crystal & space group & system & functional & remark & result \\
\hline
LaPt & - & (110) film, about 13 Å thick & HISS & - & theoretical energy band gap 0.00 eV \\
monoclinic Al$_{7}$GaP$_{7}$As & Cm, #8 & point defect Va$_\text{P}^{×}$ (site 7 of 7), 32-site supercell, all Δμ = 0 relative to the elemental phases & PBEsol & - & defect formation enthalpy ΔH$_{f}$ 3.54 eV \\
(001)-oriented tetragonal ZnRu$_{2}$O$_{6}$ surface & P4$_{2}$/mnm, #136 & 9.1 Å thick film & MACE-MPA-0 (machine-learned potential) & - & E$_{surf}$ 1.09 J/m2 \\
trigonal Sn$_{2}$AgAuCo & P3m1, #156 & - & r2SCAN & - & a-axis length 4.356 angstrom; unit-cell parameter c 5.798 angstrom \\
orthorhombic strontium lutetium oxide (SrLu$_{2}$O$_{4}$) & Cmcm, #63 & point defect In$_\text{Sr}$, site fraction 1/4 & MACE-MPA-0 (machine-learned potential) & - & substitutional energy 3.92 eV \\
Na5InO4 & Pmmn & (010) surface, 7.6 Å film & LDA & doubtful: it includes the strain energy of another functional's geometry & E$_{surf}$ 0.81 J/m2 \\
tetragonal In$_{9}$LaCa$_{2}$ & P4/mmm, #123 & point defect Hg$_\text{In}$ (site 4 of 4), site fraction 1/18 & PBEsol & - & density of electronic states g(E) within roughly 0.4 eV on either side of the Fermi level 0.495 states/eV per atom \\
Mg2PbMnO6 & R3 & neutral Mg vacancy (site 2 of 2), 40-atom cell, from the pure elements & r2SCAN+rVV10 & doubtful: it includes the strain energy of another functional's geometry & defect formation enthalpy ΔH$_{f}$ 8.87 eV \\
monoclinic Ga$_{2}$Cu$_{3}$Y$_{2}$ & C2/m, #12 & - & r2SCAN & - & ΔH$_{f}$ -0.46 eV atom⁻¹ \\
tetragonal AlCuLaSi$_{2}$ & I$\bar{4}$m2, #119 & point defect Va$_\text{Al}^{×}$, 25 atoms per supercell & LDA & - & density of electronic states g(E) within roughly 0.4 eV on either side of the Fermi level 0.412 states/eV per atom \\
trigonal TiW$_{2}$Si$_{2}$C$_{5}$ & P3m1, #156 & point defect Va$_\text{W}^{×}$ (site 1 of 2), 40 atoms per supercell & optB88-vdW & - & density of electronic states g(E) within roughly 0.4 eV on either side of the Fermi level 0.368 states/eV per atom \\
Zr3Ag3S8 & R-3m & Sn substituting for Zr, 1 in 6 & r2SCAN+SOC & doubtful: it includes the strain energy of another functional's geometry & substitutional energy 4.09 eV \\
(110)-oriented tetragonal InPdCa$_{2}$ surface & P4/mmm, #123 & 9.9 Å thick film & HSE06 & - & theoretical energy band gap 0.00 eV \\
monoclinic lanthanum pyrosilicate (La$_{2}$Si$_{2}$O$_{7}$) & C2/m, #12 & point defect F$_\text{O}$ (site 1 of 3), site fraction 1/21 & r2SCAN+D3(BJ)-ATM & - & theoretical widest gap in the density of states around E$_{F}$ 4.479 eV; theoretical E$_{gap}$ (HOMO-LUMO) 0.490 eV \\
monoclinic Al$_{4}$GaInSb$_{4}$As$_{2}$ & Cm, #8 & - & PBEsol+D3 & doubtful: it includes the strain energy of another functional's geometry & ΔH$_{f}$ -0.17 eV atom⁻¹ \\
monoclinic In$_{2}$BaO$_{4}$ & P2$_{1}$/m, #11 & - & rSCAN & - & ΔH$_{f}$ -2.20 eV atom⁻¹ \\